Calculated properties

1. CrKO2 (Cmcm, #63): HSE06 magnetic moment 0.00 μB per atom